Computed values

| crystal | symmetry | method | wavenumber of the lowest-lying optical phonon at the Brillouin zone centre (negative if imaginary) [cm^-1] |
|---|---|---|---|
| tetragonal Hg$_{2}$SnSiP$_{4}$ | #82 | PET-OMAD-S+D3(BJ) (machine-learned potential) | 36.11 |